Simulation summary

A neutral In interstitial in InGa2AlAs4 in I-4 (40-atom cell, from the pure elements) was studied in DFT (r2SCAN), where its defect formation enthalpy ΔH_f equals 4.2 eV.
orthorhombic Ni2AuGa in Pmma, #51 was studied in TM (remark: doubtful: it includes the strain energy of another functional's geometry), where its ΔH_f equals -0.2 eV per atom.
hexagonal Nb4SnC2S in P-6m2, #187 was studied in HISS, where its computed E_g equals 0.0 eV.
A V_Ta^{0} center (site 1 of 2) in a sheet of Ta2W2MoS10 (supercell of 30 atoms) was studied in hybrid DFT (HSE06), where its computed maximum gap around the Fermi energy equals 0.210 eV and its computed gap between the highest occupied and lowest unoccupied levels equals 0.000 eV.
A (11-20) slab of trigonal La3BiS2 in P-3m1, #164 (6.4 Å thick layer) was studied in DFT (PBEsol), where its work function equals 3.0 eV.
Within DFT (PBEsol), orthorhombic Cd4SeTeS2 in Amm2, #38 is found to have a Hill shear modulus of 15.42 GPa, a VRH Young's modulus of 42.18 GPa, a highest Γ-point phonon frequency of the simulation cell of 264.7 cm⁻¹, an energy relative to the composition-weighted average of Cd4SeTe3 and Cd4SeS3 in their Amm2 forms of 20.66 meV/atom, a ν_H of 0.367 and a speed of sound (longitudinal, polycrystalline) of 3.700 km/s.
Within r2SCAN+SOC, a (010) slab of lapieite (CuNiSbS3) (3.7 Å thick layer) (remark: doubtful: it includes the strain energy of another functional's geometry) is found to have a γ_surf of 0.5 J/m².
Within r2SCAN+rVV10, a Cd_Al center (next to 6 Al, 4 Pt and 4 Rh) in tetragonal RhPtNiAl3 in P4mm, #99 (1/12 substitution) is found to have a density of states within about 0.4 eV of the Fermi energy of 0.357 states/eV per atom.
The (100) surface of Ca2Pd6Sb in C2/m (14.2 Å film) was studied in DFT (PBEsol), where its work function equals 4.0 eV.
Within GW (G0W0 from r2SCAN), triclinic ordered Zn0.25Cd0.75Te in P1, #1 is found to have a computed E_g of 1.7 eV.
Within DFT (PBEsol), tetragonal ScAlGe in P4/nmm, #129 is found to have a density of states within about 0.4 eV of the Fermi energy of 0.497 states/eV per atom.
A (11-20) slab of rhombohedral MgCd2Zn2Se5 in R3m, #160 (4.1 Å thick layer) was studied in r2SCAN+D3(BJ)-ATM, where its ionization potential (IP) equals 6.1 eV.
A 2D slab of monoclinic HfPtSe3Te in C2/m, #12 (1L nanosheet) was studied in MS-B86bl (remark: doubtful), where its work function equals 4.6 eV.
A Si_Sn center in tetragonal VPd9Sn2 in P4/mmm, #123 (1/4 substitution) was studied in r2SCAN+D3(BJ)-ATM, where its density of states within about 0.4 eV of the Fermi energy equals 0.487 states/eV per atom, its spin polarization P close to the Fermi level equals 33.40 % and its max. atomic spin moment m_s equals 1.643 Bohr magnetons.
Within optB88-vdW, a Cl_Te center in kotulskite (palladium monotelluride) in P6_3/mmc, #194 (1/16 substitution) is found to have a density of states within about 0.4 eV of the Fermi energy of 0.543 states/eV per atom.
Within hybrid DFT (HSE06), a Ti_i^{0} center in cubic Ti4As3 in I-43d, #220 (supercell of 28 atoms) is found to have a density of states within about 0.4 eV of the Fermi energy of 0.484 states/eV per atom.
rhombohedral CsNdS2 in R-3m, #166 was studied in r2SCAN+SOC, where its max. atomic spin moment m_s equals 2.674 Bohr magnetons and its maximum absolute local orbital moment equals 0.577 Bohr magnetons.
The (11-20) surface of Lu2O2Se in P63/mmc (5.6 Å film) was studied in vdW-DF-cx, where its ionization potential (IP) equals 4.9 eV.
Within hybrid DFT (HSE06), a (001) slab of monoclinic Ti8ZnSb2 in C2/m, #12 (12.7 Å thick layer) (remark: doubtful: it includes the strain energy of another functional's geometry) is found to have a γ_surf of 1.6 J/m².
In5AlN3As3 in P31m was studied in BLYP, where its density of states within about 0.4 eV of the Fermi energy equals 0.221 states/eV per atom.
Within DFT (r2SCAN), a vanadium substitutional on Mo (site 2 of 2) in monoclinic TiMo2S6 in Cm, #8 (1/6 substitution) is found to have a density of states within about 0.4 eV of the Fermi energy of 0.347 states/eV per atom, a spin polarization P close to the Fermi level of 5.76 %, a net μ_spin per cell of 1.11 Bohr magnetons and a max. atomic spin moment m_s of 0.791 Bohr magnetons.
A (11-20) slab of rhombohedral MgScS2 in R-3m, #166 (9.0 Å thick layer) was studied in DFT (LDA), where its density of states within about 0.2 eV of the Fermi energy equals 0.597 states/eV per atom.
Within r2SCAN+SOC, a Se_Te center (site 3 of 3) in monoclinic Ag2SnTe3 in Cc, #9 (1/18 substitution) (remark: doubtful: it includes the strain energy of another functional's geometry) is found to have an energy of substitution of -0.2 eV.
The (001) surface of Pd2Au3Sn2 in C2/m (7.7 Å film) was studied in DFT (PBEsol), where its mean nearest-neighbour distance equals 2.691 Å, its z_max − z_min of the slab's atomic positions equals 5.899 Å and its shortest interatomic distance d_min equals 2.626 Å.
Pb substituting for Sn in SnGe2Si9 in Cm (1 in 4) was studied in DFT (r2SCAN), where its energy of substitution equals 0.7 eV.
tetragonal HfTa2Ge2 in P4/mbm, #127 was studied in mBEEF, where its density of states within about 0.4 eV of the Fermi energy equals 0.332 states/eV per atom.
A (010) slab of monoclinic In3Ga2P4Sb in Cm, #8 (4.1 Å thick layer) was studied in HISS, where its electron affinity equals 3.4 eV.
The (100) surface of Mg7InSn2 in I4/mmm (4.8 Å film) was studied in DFT (PBEsol), where its computed E_g equals 0.0 eV.
Within vdW-DF-cx, the (010) surface of Nb2Ni2GeSi in Pmc21 (14.2 Å film) (remark: doubtful: it includes the strain energy of another functional's geometry) is found to have a γ_surf of 2.7 J/m².
The (100) surface of MgZnO2 in Pmma (14.8 Å film) was studied in r2SCAN+D4, where its ionization potential (IP) equals 5.3 eV.
tetragonal MnPt4Co5 in P4/m, #83 was studied in DFT (r2SCAN) (remark: doubtful: it includes the strain energy of another functional's geometry), where its ΔH_f equals -0.1 eV per atom.
A neutral Pt vacancy in PtSeTe in P21/m (24-atom cell) was studied in DFT (LDA), where its density of states within about 0.4 eV of the Fermi energy equals 0.381 states/eV per atom.